First-principles data

Task: estimate the ωB97X-D3(BJ) result for gaseous Al2Me6 (name: trimethylaluminium dimer).
Answer: Al-Al distance 2.564 Å and shortest Al-C distance 1.954 Å

Q: What does r²SCAN give for the Al–Al solute pair (both atoms on Ru lattice sites) in Ru (elemental ruthenium) (space group #194) (96-atom host supercell)?
A: The Al-Al distance (in the most stable configuration found) is 5.05 Å.

Q: What does ωB97X-D3(BJ) give for gaseous Al2Me6⁻ (doublet, rearranged, anion of: trimethylaluminium dimer)?
A: The Al-Al distance is 2.839 Å and the shortest Al-C distance is 1.999 Å.

Q: What does ωB97X-D3(BJ) give for gaseous [(AlBr3)2]⁻ (doublet, rearranged, anion of: aluminium tribromide dimer)?
A: The Al-Al distance is 2.736 Å and the shortest Al-Br distance is 2.279 Å.

Task: estimate the ωB97X-D3(BJ) result for gaseous [AlF3]2 (name: aluminium trifluoride dimer).
Answer: Al-Al distance 2.736 Å and shortest Al-F distance 1.635 Å